Computed values

hexagonal KNaS (P6_3/mmc) was studied in MACE-MPA-0 (machine-learned potential), where its polycrystalline shear modulus in the Voigt-Reuss-Hill approximation equals 15.53 GPa, its E_VRH equals 38.11 GPa, its elastic modulus C11 equals 56.46 GPa, its elastic modulus C12 equals 21.76 GPa, its elastic modulus C13 equals 13.14 GPa and its elastic modulus C33 equals 23.74 GPa.

rhombohedral ordered In0.8Al0.2N (R3m) was studied in PET-OMAD-S (machine-learned potential), where its polycrystalline shear modulus in the Voigt-Reuss-Hill approximation equals 55.06 GPa, its E_VRH equals 146.1 GPa, its elastic modulus C11 equals 223.8 GPa, its elastic modulus C12 equals 99.41 GPa, its elastic modulus C13 equals 87.36 GPa and its elastic modulus C33 equals 270.5 GPa.

hexagonal Ni3InSn2 (P6/mmm) was studied in SevenNet-l3i5 (machine-learned potential), where its polycrystalline shear modulus in the Voigt-Reuss-Hill approximation equals 34.95 GPa, its E_VRH equals 94.81 GPa, its elastic modulus C11 equals 151.6 GPa, its elastic modulus C12 equals 94.84 GPa, its elastic modulus C13 equals 75.69 GPa and its elastic modulus C33 equals 197.7 GPa.

cubic Cu7Sn (Fm-3m) was studied in MACE-MPA-0 (machine-learned potential), where its polycrystalline shear modulus in the Voigt-Reuss-Hill approximation equals 41.54 GPa, its E_VRH equals 112.0 GPa, its elastic modulus C11 equals 149.0 GPa, its elastic modulus C12 equals 109.3 GPa, its elastic modulus C44 equals 67.77 GPa and its νH equals 0.348.

monoclinic Sr4P3N (Cm) was studied in PET-OMAD-S (machine-learned potential), where its polycrystalline shear modulus in the Voigt-Reuss-Hill approximation equals 13.22 GPa, its E_VRH equals 34.40 GPa, its highest zone-center phonon frequency of the computed cell equals 988.6 1/cm, its νH equals 0.301, its longitudinal sound velocity vl (polycrystalline) equals 3.824 km s⁻¹ and its polycrystalline shear wave velocity equals 2.041 km s⁻¹.

Within PET-MAD-S 1.6 (machine-learned potential), tetragonal VPd3Cu2 (P4/mmm) is found to have a polycrystalline shear modulus in the Voigt-Reuss-Hill approximation of 67.83 GPa, an E_VRH of 177.3 GPa, an elastic modulus C11 of 251.0 GPa, an elastic modulus C12 of 76.47 GPa, an elastic modulus C13 of 131.0 GPa and an elastic modulus C33 of 200.2 GPa.

rhombohedral Mg3Ga2O6 (R3m) was studied in DFT (PBEsol), where its polycrystalline shear modulus in the Voigt-Reuss-Hill approximation equals 47.40 GPa, its E_VRH equals 128.7 GPa, its elastic modulus C11 equals 220.8 GPa, its elastic modulus C12 equals 146.0 GPa and its elastic modulus C13 equals 94.65 GPa.

orthorhombic Sc4In3N7 (Immm) was studied in DFT (PBEsol), where its polycrystalline shear modulus in the Voigt-Reuss-Hill approximation equals 119.8 GPa, its E_VRH equals 298.8 GPa, its νH equals 0.247, its longitudinal sound velocity vl (polycrystalline) equals 7.536 km s⁻¹ and its polycrystalline shear wave velocity equals 4.368 km s⁻¹.